Calculated properties

Crystal & System & Functional & Remark & Initial-state chemical shift of the O 1s binding energy from its mean in the defect-free film [eV] & Initial-state oxygen 1s core-electron binding energy minus that of the same atom without the defect [eV] \\
\hline
amorphous InGaZnO4 quenched at 3 K/ps & O atom (bonded to 2 In and 1 Zn; to 3 In and 1 Ga without the defect; 3.50 Å from the defect) at an O vacancy holding one H (charge -1; as H on metal; the missing O was bonded to 1 In, 1 Ga and 1 Zn; nearest metals Ga at 1.6 Å, In at 1.9 Å, Zn at 1.9 Å, Ga at 3.2 Å and In at 3.5 Å) & r2SCAN & not checked against measurements; a learned potential made the glass; metals trap two of the electrons, and in HSE06 such forms are almost never as stable as charge +1; includes a lasting rearrangement of the glass; without the cell's charged background, about 0.2 eV higher per unit of positive charge; with the core hole its sign may differ & -0.33 & -0.39 \\
amorphous indium gallium zinc oxide with an atomic ratio of In:Ga:Zn = 2:3:1 & O atom (bonded to 2 In, 1 Ga and 1 Zn; to 1 In, 1 Ga and 1 Zn without the defect; 2.62 Å from the defect) at interstitial H (charge -1; as H on metal; nearest metals In at 1.9 Å, In at 2.0 Å, Ga at 3.0 Å, Ga at 3.2 Å and In at 3.4 Å) & r2SCAN & not checked against measurements; a learned potential made the glass; the structure isn't a minimum in HSE06; usually not the lowest form at this charge; without the cell's charged background, about 0.2 eV higher per unit of positive charge; with the core hole its sign may differ & 0.31 & 0.14 \\
amorphous InGaO_x (In/Ga = 2/1) & O atom (bonded to 2 In and 1 Ga; 3.06 Å from the defect) at an O vacancy holding one H (charge -1; as H on metal; the missing O was bonded to 2 In and 1 Ga; nearest metals Ga at 1.9 Å, In at 2.1 Å, In at 2.3 Å, In at 3.2 Å and Ga at 3.3 Å) & r2SCAN & not checked against measurements; a learned potential made the glass; metals trap two of the electrons, and in HSE06 such forms are almost never as stable as charge +1; without the cell's charged background, about 0.2 eV higher per unit of positive charge; with the core hole its sign may differ & -0.65 & -0.14 \\